Computed values

Ta2WMoAs4 in Amm2, no. 38
functional: r2SCAN meta-GGA
calculated band gap: 0.00 eV

SnSiO4 in Cmmm, -1% uniaxial strain along [001]
functional: PET-OMat-S (machine-learned potential)
strain energy: 1.156 meV atom⁻¹
uniaxial stress (+ tensile, − compressive): -3.581 GPa

SrZn2AgGa in I4mm, no. 107
functional: HSEsol
calculated band gap: 0.00 eV

MnSe in I-4m2, no. 119
functional: MGGAC
magnetic moment: 0.00 μ_B/atom

BaSr3Sn2S8 in C2, no. 5
functional: HSE06 hybrid DFT
cell volume per atom: 28.8 Å³ per atom

In3P2Sb in Cm, no. 8
functional: PET-OMAD-S (machine-learned potential)
E_f: -0.12 eV/atom

Ag2HgSnS3Te in Cm, no. 8
functional: r2SCAN meta-GGA
cell volume per atom: 26.6 Å³ per atom

TiNi5 in Cmmm, no. 65, uniaxial [001] strain of -3%, laterally clamped
functional: GGA-PBEsol
density of states within about 0.2 eV of the Fermi energy: 1.015 states/eV per atom
strain energy: 9.578 meV atom⁻¹
uniaxial stress (+ tensile, − compressive): -9.678 GPa

ZnHgO2 in C2/c, no. 15, -4.5% (001) biaxial strain, out-of-plane dimension fixed
functional: HSE06 hybrid DFT
calculated minimum vertical band gap: 2.702 eV

BaLa2Fe in R3m, no. 160
functional: MACE-MPA-0 (machine-learned potential)
cell volume per atom: 36.5 Å³ per atom

Ba4SeS5 in Cm
functional: DD-r²SCANH
calculated band gap: 3.16 eV

Nb in Fddd, no. 70, P = 9 GPa
functional: HISS
calculated band gap: 0.00 eV
observed: Nb (phase not stated) at ambient pressure: band gap = 0 eV (a metal, no gap)

VPtGe in P21/m, no. 11, +4.5% (100) biaxial strain, out-of-plane dimension fixed
functional: r2SCAN meta-GGA
remark: without LO-TO splitting
highest optical phonon frequency at Γ: 264 1/cm

BaIr2Si2 in I4/mmm
functional: SevenNet-l3i5 (machine-learned potential)
cell volume per atom: 20.6 Å³ per atom

Ge4Si3C in P3m1
functional: HSE12
cell volume per atom: 18.9 Å³ per atom

Fr2Na3I3Cl2 in Cm, no. 8
functional: GGA-PBEsol
highest phonon frequency at q = 0 for the cell used in the calculation: 192.0 1/cm
ΔH_mix relative to Fr2Na3I5 (C2/m) and Fr2Na3Cl5 (C2/m): 15.46 meV atom⁻¹

Ba2SrWO6 in C2/m
functional: HSE06 hybrid DFT
calculated band gap: 4.32 eV

KPtO6I in P312, no. 149
functional: DFT-LDA
hole effective mass (harmonic mean over directions): 2.311 mₑ
polycrystalline shear modulus in the Voigt-Reuss-Hill approximation: 29.42 GPa
Hill-averaged Young's modulus: 76.50 GPa
C11: 179.6 GPa
C12: 99.06 GPa

Zr4PdPt3Ge4 in P-43m, no. 215
functional: r2SCAN meta-GGA
hole effective mass (harmonic mean over directions): 0.393 mₑ

Li2ZnSiS2Te2 in C2, no. 5
functional: HSE06 hybrid DFT
remark: without LO-TO splitting
highest optical phonon frequency at Γ: 513 1/cm

SnGe4O9 in C2
functional: r²SCAN+rVV10
remark: doubtful
hole effective mass (harmonic mean over directions): 2.850 mₑ

Rb2K2BeAsP in R3m, no. 160, uniaxial strain ∥ [11-20]: -3%
functional: r2SCAN meta-GGA
remark: without LO-TO splitting
highest optical phonon frequency at Γ: 839 1/cm

Ba4Hf3O10 in I4/mmm, no. 139, P = 2 GPa
functional: r2SCAN meta-GGA
remark: without LO-TO splitting
highest optical phonon frequency at Γ: 723 1/cm

Ga3N2As in P3m1, no. 156
functional: r2SCAN meta-GGA
remark: without LO-TO splitting
highest optical phonon frequency at Γ: 640 1/cm

B4N3As in P3m1, -1.2% biaxial strain in the (0001) plane
functional: r2SCAN meta-GGA
remark: doubtful: two programs disagree under PBEsol
mean biaxial stress (tension positive): -8.528 GPa

BeAg2PbSe4 in I-4, no. 82
functional: r2SCAN meta-GGA
E_f: -0.37 eV/atom

As2SSe2 in Immm, no. 71
functional: r2SCAN meta-GGA
cell volume per atom: 22.2 Å³ per atom

BaAuSn in P63/mmc, no. 194, (11-20)-plane biaxial strain: +1.5%
functional: HSEsol
remark: without LO-TO splitting
highest optical phonon frequency at Γ: 159 1/cm

Ba2ZnF6 in P-3m1
functional: GGA-PBEsol
frequency of the lowest Γ-point optical mode (negative values denote imaginary frequencies): -66.28 1/cm
average ε∞: 2.773
directionally averaged long-wavelength refractive index: 1.665
birefringence Δn (ne − no): -0.001

LiNbO2 in P63/mmc, no. 194, uniaxial [11-20] strain of +3%, laterally clamped
functional: MN12-SX
calculated band gap: 2.24 eV

ScNaTe2 in P-3m1, no. 164
functional: DFT-LDA
cell volume per atom: 26.9 Å³ per atom

K3Ag3Bi2 in R-3m, no. 166
functional: HSE06 hybrid DFT
calculated band gap: 1.52 eV